Simulation summary

At the transition-state theory on optB88-vdW//r²SCAN+rVV10 level, the reaction [C4H7O2]* + HfCl4 → Cl* + [C4H7O2]HfCl3 at a full inhibitor layer of butanoic acid (bound by nPrCOOH + NH2* → C4H7O2* + NH3; 4.3 per nm²), less one molecule per cell, on amorphous Si3N4 with 4.3 NH2 and 4.3 NH per nm² (1.16 nm² cell, gas at 10 Pa) (remark: not checked against measurements; an unconfirmed saddle; its edge-sharing tetrahedra may be unusually reactive; one patch of a glass that a learned potential made; the slab has a lower form; with estimated vibrations) shows a log10 of the net rate per site in s⁻¹ at 150 °C, ignoring competing reactions of -8.9, a log10 of the net rate per site in s⁻¹ at 250 °C, ignoring competing reactions of -4.8 and a log10 of the net rate per site in s⁻¹ at 350 °C, ignoring competing reactions of -3.5.
According to transition-state theory on ωB97M-V//r²SCAN+rVV10, the reaction O-[C3H9Si]* + Zr(NMe2)4 → O-Zr(NMe2)3* + [C3H9Si]NMe2 (Zr(NMe2)4 = tetrakis(dimethylamido)zirconium) at a full inhibitor layer of (dimethylamino)trimethylsilane (bound by SiMe3(NMe2) + H* → SiC3H9* + C2H7N; 2.8 per nm²) on non-crystalline SiO₂ with 4.1 surface OH groups per square nanometer (1.45 nm² cell, gas at 10 Pa) (remark: not checked against measurements; one patch of a glass that a learned potential made; the slab has a lower form; with estimated vibrations) has a log10 of the net rate per site in s⁻¹ at 150 °C, ignoring competing reactions of -22.9, a log10 of the net rate per site in s⁻¹ at 250 °C, ignoring competing reactions of -19.7 and a log10 of the net rate per site in s⁻¹ at 350 °C, ignoring competing reactions of -17.6.
At the transition-state theory on r²SCAN+rVV10 level, the reaction C3H9Si* + H2 → C3H10Si + H* at a full inhibitor layer of (dimethylamino)trimethylsilane (bound by SiMe3(NMe2) + H* → SiC3H9* + C2H7N; 2.7 per nm²) on non-crystalline Al₂O₃ with 7.2 surface OH groups per square nanometer (1.11 nm² cell, gas at 10 Pa) (remark: this method missed its lab check on layers' densities and losses; one patch of a glass that a learned potential made; the slab has a lower form; with estimated vibrations) shows a log10 of the net rate per site in s⁻¹ at 150 °C, ignoring competing reactions of -25.6, a log10 of the net rate per site in s⁻¹ at 250 °C, ignoring competing reactions of -20.2, a log10 of the net rate per site in s⁻¹ at 350 °C, ignoring competing reactions of -16.5 and a log10 of the net rate per site in s⁻¹ at 450 °C, ignoring competing reactions of -13.9.
According to transition-state theory on rev-vdW-DF2//r²SCAN+rVV10, the reaction [C4H9S]* + MoO2Cl2 → Cl* + [C4H9S]MoO2Cl* at a full inhibitor layer of butanethiol (bound by BuSH → C4H9S* + ½ H2; 5.7 per nm²), less one molecule per cell, on bare Ru(0001) slab (1.57 nm² cell, gas at 10 Pa) (remark: not checked against measurements; from a constrained structure, not a true saddle; the adsorbed precursor is ionized, so this holds only at about one per cell; the separated products may be too high; the top may be a constrained point on the way into the layer; with estimated vibrations) has a log10 of the net rate per site in s⁻¹ at 250 °C, ignoring competing reactions of -3.9, a log10 of the net rate per site in s⁻¹ at 400 °C, ignoring competing reactions of -3.2 and a log10 of the net rate per site in s⁻¹ at 550 °C, ignoring competing reactions of -2.6.
According to transition-state theory on r²SCAN+rVV10, the reaction MoOF4 → MoOF3* + F* at a full inhibitor layer of acetylacetone (enol) (bound by Hacac → C5H7O2* + ½ H2; 3.4 per nm²), less one molecule per cell, on clean (100)-oriented TiN surface (1.78 nm² cell, gas at 10 Pa) (remark: not checked against measurements; its electronic state is in doubt; with estimated vibrations) has a log10 of the net rate per site in s⁻¹ at 250 °C, ignoring competing reactions of 4.2, a log10 of the net rate per site in s⁻¹ at 400 °C, ignoring competing reactions of 4.2 and a log10 of the net rate per site in s⁻¹ at 550 °C, ignoring competing reactions of 4.1.
At the transition-state theory on rev-vdW-DF2//r²SCAN+rVV10 level, the reaction O-H* + Hf(NMe2)4 → O-Hf(NMe2)3* + HNMe2 (Hf(NMe2)4 = tetrakis(dimethylamido)hafnium) at a full inhibitor layer of trimethoxy(propyl)silane (bound by Si(nPr)(OMe)3 + H* → SiC5H13O2* + CH4O; 2.3 per nm²) on hydroxylated monoclinic ZrO₂(1̄11) with 4.5 bridging OH nm⁻² (1.33 nm² cell, gas at 10 Pa) (remark: not checked against measurements; from a constrained structure, not a true saddle; the final products' energy is unknown; with estimated vibrations) shows a log10 of the net rate per site in s⁻¹ at 150 °C, ignoring competing reactions of -50.0, a log10 of the net rate per site in s⁻¹ at 250 °C, ignoring competing reactions of -42.0 and a log10 of the net rate per site in s⁻¹ at 350 °C, ignoring competing reactions of -36.6.
At the transition-state theory on optB88-vdW//r²SCAN+rVV10 level, the reaction [CH2O]* + HfCp2Me2 → Me* + [CH2O]Hf(C5H5)2Me* (HfCp2Me2 = bis(cyclopentadienyl)dimethylhafnium) at a full inhibitor layer of trimethoxy(propyl)silane (bound by Si(nPr)(OMe)3 → SiC5H13O2* + CH2O* + ½ H2; 2.0 per nm²) on bare W(110) (1.48 nm² cell, gas at 10 Pa) (remark: not checked against measurements; an unconfirmed saddle; the product can fall back, so it assumes a further step that takes 1 s; with estimated vibrations) shows a log10 of the net rate per site in s⁻¹ at 150 °C, ignoring competing reactions of -18.8, a log10 of the net rate per site in s⁻¹ at 250 °C, ignoring competing reactions of -18.3 and a log10 of the net rate per site in s⁻¹ at 350 °C, ignoring competing reactions of -18.0.
At the transition-state theory on optB88-vdW//r²SCAN+rVV10 level, the reaction O-[C6H11]* + Ru(EtCp)2 → O-Ru(EtCp)* + [C6H11]EtCp (Ru(EtCp)2 = bis(ethylcyclopentadienyl)ruthenium) at a full inhibitor layer of 3-hexyne (bound by hexyne + H* → C6H11*; 2.5 per nm²), less one molecule per cell, on non-crystalline HfO₂ with 6.7 surface OH groups per square nanometer (1.19 nm² cell, gas at 10 Pa) (remark: not checked against measurements; crowded by its periodic images; one patch of a glass that a learned potential made; with estimated vibrations) shows a log10 of the net rate per site in s⁻¹ at 150 °C, ignoring competing reactions of -26.9, a log10 of the net rate per site in s⁻¹ at 250 °C, ignoring competing reactions of -21.8 and a log10 of the net rate per site in s⁻¹ at 350 °C, ignoring competing reactions of -18.6.
At the transition-state theory on r²SCAN+rVV10 level, the reaction Mo(PhEt)2 → C16H19Mo* + H* (by C-H scission; Mo(PhEt)2 = bis(ethylbenzene)molybdenum) at a full inhibitor layer of trimethoxy(propyl)silane (bound by Si(nPr)(OMe)3 → SiC5H13O2* + CH2O* + ½ H2; 2.0 per nm²) on bare Mo(110) slab (1.54 nm² cell, gas at 10 Pa) (remark: not checked against measurements; an unconfirmed saddle; assumes that the H is carried off; with estimated vibrations) shows a log10 of the net rate per site in s⁻¹ at 150 °C, ignoring competing reactions of -3.9, a log10 of the net rate per site in s⁻¹ at 250 °C, ignoring competing reactions of -3.6 and a log10 of the net rate per site in s⁻¹ at 350 °C, ignoring competing reactions of -3.3.
At the transition-state theory on r²SCAN+rVV10 level, the reaction Si-H* + SiH3Cl → Si-SiH3* + HCl on Si(110) at 1 ML H coverage (one H on every top-layer Si) (1.25 nm² cell, gas at 10 Pa) (remark: this method missed its lab check on sticking probabilities; with estimated vibrations) shows a log10 of the net rate per site in s⁻¹ at 150 °C, ignoring competing reactions of -24.0, a log10 of the net rate per site in s⁻¹ at 250 °C, ignoring competing reactions of -19.3, a log10 of the net rate per site in s⁻¹ at 350 °C, ignoring competing reactions of -16.0 and a log10 of the net rate per site in s⁻¹ at 450 °C, ignoring competing reactions of -13.6.
According to transition-state theory on r²SCAN+rVV10, the reaction [C8H20NSi]* + Hf(NMe2)4 → NMe2* + [C8H20NSi]Hf(NMe2)3* (Hf(NMe2)4 = tetrakis(dimethylamido)hafnium) at a full inhibitor layer of butyl(dimethylamino)dimethylsilane (bound by SiMe2(nBu)(NMe2) → SiC8H20N* + ½ H2; 1.3 per nm²) on bare Cu(111) slab (1.48 nm² cell, gas at 10 Pa) (remark: not checked against measurements; from a constrained structure, not a true saddle; the product can fall back, so it assumes a further step that takes 1 s; with estimated vibrations) has a log10 of the net rate per site in s⁻¹ at 150 °C, ignoring competing reactions of -22.3, a log10 of the net rate per site in s⁻¹ at 250 °C, ignoring competing reactions of -21.5 and a log10 of the net rate per site in s⁻¹ at 350 °C, ignoring competing reactions of -21.0.